Computed values

HSE06@PBE run on orthorhombic GaIn2P3 (Imm2) finished: calculated energy gap = 1.63 eV
PBE run on HfZrO4 (P21), (100) surface, 10.2 Å film finished: calculated energy gap = 3.51 eV
PBEsol run on orthorhombic Nb2Zr (010) (Fmmm), 9.9-Å-thick slab finished: calculated energy gap = 0.00 eV
PBE0@PBE run on orthorhombic HgCd2STe2 (010) (Imm2), 4.5-Å-thick slab finished: calculated energy gap = 2.89 eV
PBE run on orthorhombic ZnPt3S4O2 (Amm2) finished: calculated energy gap = 0.00 eV
PBEsol run on Heusler InCo2Fe (110) (Fm-3m), 8.3-Å-thick slab finished: calculated energy gap = 0.00 eV
GFN1-xTB (tight binding) run on monoclinic SiGe2C2 (Cm) finished: calculated energy gap = 0.00 eV
PBEsol run on NaScZn4N4 (P2/m) finished: calculated energy gap = 0.86 eV